Computed values

Crystal, Space group, Case, Method, Remark, Result
CdSe, F4̄3m, "slip by 1/2[110] on (001), cut between adjacent atomic planes with a spacing of 1.53 Å", PBEsol on r²SCAN geometries, not checked against measurements, unstable stacking fault energy (relaxed only along the normal) 1046 mJ/m²
Cu, Fm-3m, "Ga migration by the vacancy mechanism, path: the lowest for long-range travel, on Cu's site, paired with a vacancy of Cu", RPBE, -, migration barrier 0.71 eV
amorphous Ta2O5 with 4.7 OH per nm², -, "reaction O-H* + Ru(dmbd)(CO)3 → O-Ru(CO)3(dmbd·H)* (Ru(dmbd)(CO)3 = tricarbonyl(2,3-dimethylbutadiene)ruthenium), 1.27 nm² cell", HSE06-D3(BJ)//r²SCAN+rVV10, r2SCAN+rVV10 missed its lab check on barriers; a lower path may exist; one patch of a glass that a learned potential made; the slab has a lower form, activation barrier (from the adsorbed state) 0.95 eV; transition-state energy (relative to the separated reactants) -0.39 eV
Mo, Im-3m, "free-standing 3 nm thick (100) film, 19 atomic layers, 300 K, current along [001], by projection on atomic spheres", r²SCAN, -, share of the ballistic conductance carried by surface states (over 75% of their weight within 5 Å of the surface) 26 %
zinc-blende GaAs, F-43m, "N on As's site next to a vacancy of As, charge 0, spin 1/2, about C1 symmetry, nucleus: Ga with 4 As at 2.45 to 2.46 Å, 4.09 Å from the atom with the most spin", HSE, this charge is never the stable one, net spin on the atom (in its Voronoi cell) 0.022 electrons; net s spin on the atom (in its PAW sphere) 0.006 electrons; net p spin on the atom (in its PAW sphere) 0.010 electrons; net d spin on the atom (in its PAW sphere) 0.003 electrons
native copper oxide modeled as Cu₂O(100) with 5.6 bridging OH nm⁻², -, "reaction [C5H7O2]* + Ru(EtCp)2 → EtCp* + [C5H7O2]Ru(EtCp)* (Ru(EtCp)2 = bis(ethylcyclopentadienyl)ruthenium) at a full inhibitor layer of acetylacetone (enol) (bound by Hacac + OH* → C5H7O2* + H2O; 2.8 per nm²), supercell area of 1.43 nm²", rev-vdW-DF2//r²SCAN+rVV10, "not checked against measurements; from a constrained structure, not a true saddle; the constraint may raise the top", transition-state energy (relative to the separated reactants) 2.88 eV; activation barrier (from the adsorbed state) 3.44 eV
β-ZrF4(100), -, "reaction Zr* + 4 F* + 4 H2(g) → Zr vacancy + ZrH4(g) + 4 HF(g) at a top Zr atom (originally bonded to 6 F), 1.54 nm² cell", HSE06-D3(BJ)//r²SCAN+rVV10, r2SCAN+rVV10 missed its lab check on which materials etch, overall reaction energy per atom removed 12.04 eV
"N at the [11̄00](112̄2) STGB in hcp Ru (tilt axis [11̄00], boundary plane (112̄2))", -, 0.95 nm² per solute atom, RPBE, the same calculation in r2SCAN missed its lab check, segregation energy from an interstitial site in bulk Ru (negative if bound) (most stable site) -0.63 eV
pristine TiN(100) after an uptake of 2.8 Cl atoms nm⁻², -, "recoil ejection of Cl from the surface, 4.378 eV Cl recoil perpendicular to and away from the surface, outermost site, 1 Cl–Ti surface bond, cell area 0.71 nm², 0 K, one run", r²SCAN molecular dynamics, the fragment may still share charge with the slab where its flight was stopped, greatest force pulling the Cl back 2.00 eV/Å; rise of the Cl at the greatest force 0.59 Å; angle of its flight from the normal (as the Cl comes clear) 0 degrees; kinetic energy of its lateral motion (as the Cl comes clear) 0.00 eV; kinetic energy of the slab (as the Cl comes clear) 0.26 eV; largest displacement in the slab (as the Cl comes clear) 0.17 Å
amorphous Al₂O₃ with 7.2 OH/nm², -, "reaction C6H4N3* + H2 → benzotriazole + H* at a full inhibitor layer of benzotriazole (bound by benzotriazole + OH* → C6H4N3* + H2O; 3.6 per nm²), supercell area of 1.11 nm²", optB88-vdW//r²SCAN+rVV10, r2SCAN+rVV10 missed its lab check on layers' densities and losses; one patch of a glass that a learned potential made; other bonds change too; the slab has a lower form, transition-state energy (relative to the separated reactants) 1.62 eV; reaction energy (from the separated reactants to the adsorbed products) 0.58 eV; reaction energy (from the separated reactants to the separated products) 2.15 eV; desorption energy of the gaseous product 1.58 eV
"SiMe3Cl adsorbed on fluorinated monoclinic ZrO2(-111), with 18.0 F per nm²", -, molecularly adsorbed at 0.75 per nm², r²SCAN+rVV10, "the surface is metastable, as it has a lower form; a bond of the surface opens", deformation energy of the surface 0.29 eV; deformation energy of the adsorbate 0.06 eV; interaction energy of the deformed adsorbate and surface -0.99 eV; nonlocal dispersion term of the adsorption energy -0.38 eV
"electron-induced cleavage of a free CH₂(SiH₃)₂ molecule into neutral CH₂SiH₃, the SiH₃⁺ fragment ion and 2 outgoing electrons", -, "parent molecule: 1,3-disilapropane", r²SCAN-D4//ωB97X-D3(BJ), not checked against measurements, thermochemical threshold energy at 0 K 11.75 eV